Calculated properties

Compound; Case; Method; Remark; Result
low-density a-InGaZnO₄ (ρ = 4.75 g/cm³); "O atom (bonded to 1 Ga and 3 Zn; 3.48 Å from the defect) at interstitial H (charge +1; as a hydroxyl; nearest metals Ga at 2.6 Å, In at 2.8 Å, Ga at 2.9 Å, Zn at 3.0 Å and Zn at 3.4 Å)"; HSE06 on r2SCAN geometries; "such values missed their lab check; a learned potential made the glass"; nuclear quadrupole coupling constant C_Q of ¹⁷O -1.72 MHz
non-crystalline Ga-Zn oxide of metal composition Ga:Zn = 1:1; "O atom (bonded to 2 Ga and 1 Zn; 2.96 Å from the defect) at an O vacancy holding one H (charge -1; as H on metal; the missing O was bonded to 1 Ga and 3 Zn; nearest metals Ga at 1.5 Å, Zn at 1.7 Å, Zn at 1.8 Å, Zn at 2.0 Å and Ga at 3.3 Å)"; r²SCAN; "such values missed their lab check; a learned potential made the glass; metals trap two of the electrons, and in HSE06 such forms are almost never as stable as charge +1; the sign means little, as η is near 1"; "nuclear quadrupole coupling constant C_Q of ¹⁷O 4.86 MHz; quadrupolar asymmetry 0.92"
amorphous In-Ga-Zn oxide (In:Ga:Zn = 1:1:2); O atom (bonded to 1 In and 2 Ga at 1.82 to 2.27 Å), defect-free, quenched sample 5; HSE06 on r2SCAN geometries; "such values missed their lab check; a learned potential made the glass"; nuclear quadrupole coupling constant C_Q of ¹⁷O 4.24 MHz
In₂O₃ in the amorphous phase; "O atom (bonded to 3 In; 2.46 Å from the defect) at an O vacancy holding two H (charge +2; as one H on metal and a hydroxyl; the missing O was bonded to 4 In; nearest metals In at 2.1 Å, In at 2.5 Å, In at 2.8 Å, In at 2.9 Å and In at 3.5 Å)"; LAK on r2SCAN geometries; "such values missed their lab check; a learned potential made the glass"; nuclear quadrupole coupling constant C_Q of ¹⁷O 4.50 MHz
amorphous In-Ga-Zn-O (In:Ga:Zn = 2:2:1); O atom (bonded to 1 In, 1 Ga and 1 Zn at 1.89 to 2.05 Å), quenched, defect-free, sample ID 5; HSE06 on r2SCAN geometries; "such values missed their lab check; a learned potential made the glass"; nuclear quadrupole coupling constant C_Q of ¹⁷O 4.94 MHz
amorphous In-Ga-Zn-O (In:Ga:Zn = 1:3:2); O atom (bonded to 2 In, 1 Ga and 1 Zn at 1.86 to 2.39 Å), quenched, defect-free, sample ID 2; r²SCAN; "such values missed their lab check; a learned potential made the glass"; "nuclear quadrupole coupling constant C_Q of ¹⁷O -2.48 MHz; quadrupolar asymmetry 0.82"
non-crystalline In-Zn oxide of metal composition In:Zn = 1:5; "O atom (bonded to 4 Zn; 2.97 Å from the defect) at interstitial H (charge -1; as H on metal; nearest metals Zn at 1.6 Å, Zn at 1.9 Å, Zn at 2.4 Å, Zn at 2.4 Å and Zn at 2.9 Å)"; LAK on r2SCAN geometries; "such values missed their lab check; a learned potential made the glass; usually not the lowest form at this charge"; nuclear quadrupole coupling constant C_Q of ¹⁷O -1.90 MHz
amorphous In-Ga-Zn oxide (In:Ga:Zn = 4:1:1); "O atom (bonded to 2 In and 1 Ga; 3.50 Å from the defect) at interstitial H (charge +1; as a hydroxyl; nearest metals In at 2.5 Å, In at 2.6 Å, In at 2.8 Å, Ga at 3.1 Å and In at 3.1 Å)"; r²SCAN; "such values missed their lab check; a learned potential made the glass"; "nuclear quadrupole coupling constant C_Q of ¹⁷O 4.76 MHz; quadrupolar asymmetry 0.64"
non-crystalline Ga-Zn oxide of metal composition Ga:Zn = 5:1; O atom (bonded to 2 Ga and 1 Zn at 1.82 to 2.09 Å), quenched, defect-free, sample ID 2; LAK on r2SCAN geometries; "such values missed their lab check; a learned potential made the glass"; nuclear quadrupole coupling constant C_Q of ¹⁷O 5.43 MHz
amorphous In-Ga-Zn-O (In:Ga:Zn = 4:2:3); O atom (bonded to 2 In and 2 Zn at 1.98 to 2.23 Å), quenched, defect-free, sample ID 2; HSE06 on r2SCAN geometries; "such values missed their lab check; a learned potential made the glass"; nuclear quadrupole coupling constant C_Q of ¹⁷O 3.69 MHz
non-crystalline In-Zn oxide of metal composition In:Zn = 1:1; "O atom (bonded to 3 In and 1 Zn; 2.79 Å from the defect) at an O vacancy (charge 0; the missing O was bonded to 3 In and 1 Zn; nearest metals In at 2.0 Å, In at 2.4 Å, Zn at 2.6 Å, In at 2.8 Å and Zn at 3.4 Å)"; HSE06 on r2SCAN geometries; "such values missed their lab check; a learned potential made the glass"; nuclear quadrupole coupling constant C_Q of ¹⁷O -3.02 MHz
amorphous Ga2O3; "O atom (bonded to 3 Ga; 2.42 Å from the defect) at an O vacancy holding one H (charge +1; as H on metal; the missing O was bonded to 3 Ga; nearest metals Ga at 1.8 Å, Ga at 2.0 Å, Ga at 2.9 Å, Ga at 3.0 Å and Ga at 3.4 Å)"; LAK on r2SCAN geometries; "such values missed their lab check; a learned potential made the glass"; nuclear quadrupole coupling constant C_Q of ¹⁷O 4.88 MHz